Crystal	System	Functional	Remark	Result
freestanding ZrO2 membrane with (111) faces and 5 cation layers, derived from the polar oIII polymorph (Pca2_1)	polar axis c, 1×2 cell, with 3 × (F⁻ added on the positive face and O replaced by F on the negative face) per 92 Å² cell	one-shot HSE06 on r2SCAN+rVV10 orbitals and geometries	not checked against measurements	energy of the parent bulk crystal relative to the bulk monoclinic (P21/c) phase 62.4 meV per cation; Δ(E_vac − E_VBM) relative to the bare film (bulk VBM, mean of the two faces) -0.53 eV
freestanding Hf0.5Zr0.5O2 membrane with (011) faces and 3 cation layers, derived from the centrosymmetric Pbcn polymorph	indexed on a 4.9 × 5.7 × 5.2 Å cell, Hf and Zr in alternate planes, bare	r2SCAN+rVV10	not checked against measurements	energy of the parent bulk crystal relative to the bulk monoclinic (P21/c) phase 131.9 meV per cation